Formula & Symmetry & Case & Functional & Result \\
\hline
eriochalcite (H$_4$CuO$_2$Cl$_2$) & - & P = 7.5 GPa & PBEsol0 & maximum site-projected spin moment 0.726 μB \\
In3Ga4SbAs6 & Cm & -1% biaxial strain in the (001) plane & r²SCAN & a-axis length 18.15 angstrom; unit-cell parameter b 4.135 angstrom; unit-cell edge length c 10.25 angstrom; mass per unit volume 5.543 g/cm3; average nearest-neighbor distance 2.506 angstrom; minimum first-shell distance around Ga 2.450 angstrom \\